Calculated properties

| Compound | Space group | Functional | Result |
|---|---|---|---|
| LiMnGe | F-43m | r²SCAN | volume 17.9 Å³/atom |
| ScAlSi2 | P-3m1 | r²SCAN | volume 17.8 Å³/atom |
| PtBrCl | P-1 | r2SCAN, on the structure from r2SCAN+rVV10, of the electrons alone | refractive index in r2SCAN 2.438; birefringence in r2SCAN 0.794 |
| NiS | F-43m | r²SCAN | magnetic moment 0.00 μB/atom |